DFT results

| Crystal | Symmetry | System | Method | Remark | Result |
|---|---|---|---|---|---|
| Pd2B | C2/m | - | DFT-PBEsol | - | D(E) averaged from about 0.2 eV below to about 0.2 eV above E_F 0.356 states/eV per atom |
| SrMgPt2Al | I-4m2 | - | DFT-PBEsol | - | elastic constant C33 146.2 GPa; elastic constant C44 31.49 GPa; ν_H 0.352; longitudinal wave velocity of the polycrystalline aggregate 3.891 km s⁻¹; transverse acoustic velocity v_T in polycrystalline form 1.857 km s⁻¹; Debye temperature from elastic wave velocities 228.3 K |
| HfMnPt2 | I4/mmm | - | DFT-PBEsol | - | lowest zone-center optical phonon frequency (negative if imaginary) 110.4 1/cm |
| BaAgBiTe3 | P2_1/m | in the unit cell of BaAgBiSe3 | DFT (LDA) | - | calculated smallest direct gap 1.069 eV |
| LaAgPt2Zn2 | Cccm | - | PET-OMAD-S (machine-learned potential) | - | modulus of rigidity (Hill average) 47.67 GPa; isotropic Young's modulus in the Voigt–Reuss–Hill (VRH) scheme 127.0 GPa; ν_H 0.332; longitudinal wave velocity of the polycrystalline aggregate 4.022 km s⁻¹; transverse acoustic velocity v_T in polycrystalline form 2.017 km s⁻¹; Debye temperature from elastic wave velocities 256.4 K |
| 4H-germanium | P6_3/mmc | +3.6% (11-20) biaxial strain | GFN1-xTB (tight binding) | - | energy difference ΔE with respect to the unstrained lattice 24.12 meV atom⁻¹; direction-averaged in-plane stress σ_ip (positive for tension) 4.199 GPa |
| Ti3Co2Cu | P4/mmm | -3% (001) biaxial strain | r2SCAN+SOC | - | D(E) averaged from about 0.2 eV below to about 0.2 eV above E_F 0.783 states/eV per atom; maximum atom-resolved spin moment 1.328 Bohr magnetons; maximum absolute local orbital moment 0.040 Bohr magnetons |
| CdAs2 | I4122 | -1.5% uniaxial strain along [110] | DFT-HSE06 | - | mean strain normal to the load axis 0.275 % |
| RhAl3 | Pm-3n | - | DFT (LDA) | - | lowest zone-center optical phonon frequency (negative if imaginary) 121.5 1/cm |
| BiCuO4 | Cmmm | +1% biaxial strain in the (001) plane | HISS | doubtful: it relaxed to a cell whose proportions differ from the given one's by over 8% | lowest zone-center optical phonon frequency (negative if imaginary) -468.1 1/cm |
| NbNi | P4/mmm | on the lattice of VNi | MS2 | - | D(E) averaged from about 0.2 eV below to about 0.2 eV above E_F 0.588 states/eV per atom; mean magnitude of the group velocity on the Fermi surface 5.728 10⁵ m/s; maximum atom-resolved spin moment 0.043 Bohr magnetons |
| TiAg2Au | I4/mmm | - | MACE-MPA-0 (machine-learned potential) | - | modulus of rigidity (Hill average) 36.65 GPa; isotropic Young's modulus in the Voigt–Reuss–Hill (VRH) scheme 99.08 GPa; elastic constant C11 137.4 GPa; elastic constant C12 103.3 GPa; elastic constant C13 95.61 GPa; elastic constant C33 139.6 GPa |
| LaInS2 | P6_3/mmc | - | DFT-PBEsol | - | total (electronic + ionic) dielectric constant 30.3 |
| TiPd2 | I4/mmm | -3% axial strain in the [001] direction | MEAM (force field) | - | cell volume per atom 15.0 Å³/atom |
| Zr3S4Te2 | P-3m1 | -0.5% (0001) biaxial strain | DFT-HSE06 | - | calculated bandgap 0.00 eV |
| Ag2CdSiTe4 | I-42m | - | DFT-r2SCAN | without LO-TO splitting | ω_max(Γ) 346 1/cm |
| AlCoIrNi | Pmmm | - | DFT-r2SCAN | doubtful | bulk modulus K 217 GPa |
| Ti2CoP | Amm2 | - | DFT-r2SCAN | - | ΔH_f -0.84 eV/atom |
| VWGe4 | C2/m | - | DFT-r2SCAN | - | calculated bandgap 0.00 eV |
| Ti2CoAl3 | P4/mmm | - | HISS | - | lowest zone-center optical phonon frequency (negative if imaginary) 154.0 1/cm |
| Cd5PbSe4Te2 | P3m1 | - | r2SCAN+rVV10 | - | cell volume per atom 32.0 Å³/atom |
| CsCuSe | Cmcm | -1.2% axial strain in the [100] direction | DFT-r2SCAN | - | distance from selenium to the furthest atom in its first coordination sphere 2.268 Å; mean strain normal to the load axis 0.311 % |
| VNiSi | Imma | - | DFT-PBEsol | - | longitudinal wave velocity of the polycrystalline aggregate 7.968 km s⁻¹; transverse acoustic velocity v_T in polycrystalline form 4.660 km s⁻¹; Debye temperature from elastic wave velocities 680.9 K |
| TaNb3Co4Ge4 | P-43m | - | OFR2 | - | mixing energy relative to NbCoGe and TaCoGe in the F-43m structure -0.291 meV atom⁻¹ |